Computed values

gaseous FeI2(CO)2, name: dicarbonyldiiodoiron | ωB97M-V//ωB97X-D3(BJ) (remark: a ground state's spin is unsure) | GS spin multiplicity 5
gaseous NbBr2 | ωB97M-V//PBE0-D3(BJ) | multiplicity of the most stable spin state 4